YZr2N3 (P-3m1, No. 164) by r2SCAN meta-GGA -> line resistivity at 8 nm linewidth and 300 K (square cross-section, r2SCAN with any spin-orbit coupling correction) 29.6 micro-ohm cm, Drude momentum relaxation time of electrons at 300 K in r2SCAN, with any spin-orbit coupling correction included 6.7 fs, phonon contribution to the resistivity at 77 K from Ziman's formula with the r2SCAN functional and any spin-orbit coupling (SOC) correction 1.51 micro-ohm cm, ωp (r2SCAN + SOC correction, if any) 6.20 eV, temperature coefficient of the phonon-limited resistivity at 300 K (r2SCAN, with any spin-orbit correction) 0.441 % per K, resistivity anisotropy ρ_max/ρ_min 1.17